Computed values

Ru₇Ge₄ (Imm2, orthorhombic) by r2SCAN → atomic volume 14.3 Å3/atom
Mo₂S₂SeTe, atomically thin sheet, isotropic in-plane strain of +2.4% by LDA → me* 0.48 m_e
MgSc2Ir (P4/mmm), +1% biaxial strain in the (110) plane, other dimensions held by HSE12s → density of electronic states g(E) within roughly 0.2 eV on either side of the Fermi level 0.353 states/eV per atom, mean carrier speed at the Fermi energy 6.736 10⁵ m/s
BaAuP (P-6m2, hexagonal) by LDA → density of electronic states g(E) within roughly 0.2 eV on either side of the Fermi level 0.147 states/eV per atom
Li₂RhGa (F-43m, cubic), (001)-plane biaxial strain: +2.4%, cell clamped out of plane by MACE-MPA-0 (machine-learned potential) (remark: without LO-TO splitting) → highest optical phonon frequency at Γ 396 cm-1
Nb₄ReMo (Cmmm, orthorhombic), under 4.5 GPa by PBEsol → theoretical Eg 0.00 eV
MnCo₂Fe₉ (P4/mmm, tetragonal) by MEAM (force field) → atomic volume 11.7 Å3/atom
V₃Te₄ (C2/m, monoclinic), applied [100]–[010] shear of +3% by r2SCAN → density of electronic states g(E) within roughly 0.2 eV on either side of the Fermi level 0.545 states/eV per atom, spin polarization around the Fermi energy 17.25 %, maximum atom-resolved spin moment 2.229 Bohr magnetons
Y₂CrMoCSi₂ (Cm, monoclinic) by LDA → density of electronic states g(E) within roughly 0.2 eV on either side of the Fermi level 0.369 states/eV per atom
Cs₄BeAs₂ (R-3m, rhombohedral) by mBEEF → theoretical minimum direct energy gap 1.574 eV
Pd₅SnP (P4/mmm, tetragonal) by PET-OMAD-S (machine-learned potential) → atomic volume 15.3 Å3/atom
NbMoO₅ (Pmma, orthorhombic), lattice fixed to that of IrMoO₅ by r2SCAN → mean nearest-neighbour distance 1.877 Å, mean distance between the niobium site and the 6 closest atoms 1.936 Å
In₂Bi₃Sb (P-6m2, hexagonal), ε_[0001] = -3%, uniaxial by PBEsol (remark: doubtful: the k-mesh, or the interpolation on it, may be too coarse) → density of electronic states g(E) within roughly 0.2 eV on either side of the Fermi level 0.492 states/eV per atom, strain energy per atom 8.626 meV per atom, uniaxial stress (+ tensile, − compressive) -3.620 GPa
Li₃BiSe₄ (I-42m, tetragonal) by PET-OMat-S (machine-learned potential) → polycrystalline shear modulus in the Voigt-Reuss-Hill approximation 8.47 GPa, Hill-averaged Young's modulus 22.74 GPa, single-crystal elastic constant C11 29.53 GPa, single-crystal elastic constant C12 21.53 GPa, single-crystal elastic constant C13 19.15 GPa, single-crystal elastic constant C33 37.25 GPa
pseudocubic Si₃P₄ (P-43m, cubic) by GW (G₀W₀@PBE) → theoretical Eg 0.92 eV
La₄CoAg₂ (C2/m, monoclinic), under 8 GPa by vdW-DF3-opt2 (remark: doubtful: the average over energy may be far from the value at the Fermi level itself, and can even change the other way) → density of electronic states g(E) within roughly 0.2 eV on either side of the Fermi level 0.895 states/eV per atom
Co6N (P-31m), no spin by vdW-DF-C09 (remark: doubtful: it includes the strain energy of another functional's geometry) → total energy with respect to the ferromagnetically initialised solution 114.4 meV per Co atom
Ag₂InSbSe₄ (I-4m2, tetragonal), ε_biax = +1% in the (001) plane by HSE06 → theoretical Eg 0.00 eV
FePbSi (Ima2, orthorhombic) by PBEsol (remark: not the ground state) → magnetization M 0.42 μB/atom
AlInSi₂Te₆ (P312, trigonal) by LMBJ → me* 0.33 m_e
Hg₅ZnS₄Te₂ (P3m1, trigonal) by Stillinger-Weber (force field) (remark: without LO-TO splitting) → highest optical phonon frequency at Γ 432 cm-1
beta-cristobalite SiO₂ (I-42d, tetragonal), (100)-plane biaxial strain: +2.4%, cell clamped out of plane by PET-MAD-S 1.6 (machine-learned potential) → strain energy per atom 5.688 meV per atom, mean in-plane stress σ∥ (positive = tensile) 2.590 GPa
KYHfTiO₆ (F-43m, cubic) by MACE-MPA-0 (machine-learned potential) → lowest optical phonon frequency at Γ (imaginary shown as negative) -267.4 cm-1
TiNbSb (P4/nmm, tetragonal) by PET-OMat-S (machine-learned potential) → formation energy per atom -0.29 eV atom⁻¹